Computed values

r²SCAN gives FrDy2AlO5 (space group I4/mcm) (remark: 4f moments left out) a net moment of 0.00 μB/atom.
r²SCAN predicts that monoclinic magnesium dimolybdate (MgMo₂O₇) (space group C2) has a net moment of 0.00 μB/atom.
r²SCAN+rVV10 predicts that monoclinic LaGeO₂(PO₄) (space group P2/c) has a net moment of 0.00 μB/atom.
r²SCAN predicts that WMo (space group Fd-3m) has a net moment of 0.00 μB/atom.
r²SCAN gives ZrTa2Zn (space group P4/nmm) a net moment of 0.00 μB/atom.
r²SCAN+U predicts that triclinic NiGaO₃ (space group P1̄) has a net moment of 0.00 μB/atom.
r²SCAN+rVV10 predicts that LaThC (space group R3m) has a net moment of 0.22 μB/atom.
Measurements on MnFe2O4 (Fd-3m) find a saturation moment per atom of 0.714 μB (extrapolated to 0 K). r²SCAN+U+rVV10 predicts that trigonal manganous ferrite (MnFe₂O₄) (space group P3̄m1) has a net moment of 0.00 μB/atom.
r²SCAN predicts that orthorhombic TaMn₆Pd (space group Amm2) has a net moment of 0.66 μB/atom.
r²SCAN+rVV10 gives monoclinic La₃ScAs₄ (space group C2/m) a net moment of 0.00 μB/atom.
r²SCAN+rVV10 gives cubic In₈SbAs₇ (space group F4̄3m) a net moment of 0.00 μB/atom.
r²SCAN gives Ba6In4NHOF24 (space group P1) a net moment of 0.00 μB/atom.